1. Re8CuBe5 in P4/mmm: Meep, on r2SCAN wire-grid extinction ratio at 365 nm 48.6 dB, wire-grid transmittance at 365 nm 59 %
2. ZrRuRhGa intermetallic in F-43m, cubic, gap: HSE06, wavelength: 365, period: 100, width: 30, height: 150: Meep, on r2SCAN wire-grid extinction ratio at 365 nm 53.7 dB, wire-grid transmittance at 365 nm 57 %
3. TaVIr2Ge2 (tantalum vanadium iridium germanide) in P-4m2, tetragonal: Meep, on r2SCAN with the gap of HSE06 wire-grid extinction ratio at 365 nm 50.2 dB, wire-grid transmittance at 365 nm 60 %
4. Ta2NiRu3Zn2 in Pn-3m: Meep, on r2SCAN wire-grid extinction ratio at 365 nm 46.8 dB, wire-grid transmittance at 365 nm 60 %
5. SbSiSe3 in P-31m, trigonal: Meep, on r2SCAN with the gap of HSE06 wire-grid extinction ratio at 365 nm 46.6 dB, wire-grid transmittance at 365 nm 60 %
6. ScAuSi (scandium gold silicide) in F-43m, cubic, gap: G0W0, wavelength: 365, period: 100, width: 30, height: 150: Meep, on r2SCAN with the gap of G0W0 from r2SCAN wire-grid extinction ratio at 365 nm 37.6 dB, wire-grid transmittance at 365 nm 64 %
7. Ti3TaRe4 intermetallic in Im-3m, cubic: Meep, on r2SCAN wire-grid extinction ratio at 365 nm 56.1 dB, wire-grid transmittance at 365 nm 57 %
8. Ag3Ge5As6 in I-43m, cubic: Meep, on r2SCAN with the gap of HSE06 wire-grid extinction ratio at 365 nm 45.3 dB, wire-grid transmittance at 365 nm 61 %